Computed values

Compound  Case  Method  ²⁷Al CQ [MHz]  η  net unpaired spin inside the atomic Voronoi polyhedron [electrons]  PAW-sphere s spin population of the atom [electrons]  Atomic p spin population ρp (PAW sphere) [electrons]  d-projected spin magnetization within the atom's PAW sphere [electrons]
2H-aluminum nitride  vacancy–gallium complex (V_N–Ga_Al), charge 0, spin 1/2, about C1 symmetry, nucleus: Al with 3 N at 1.89 to 1.91 Å, 2.96 Å from the atom with the most spin  DFT-HSE06  10.2  0.25  0.083  -0.003  0.004  0.012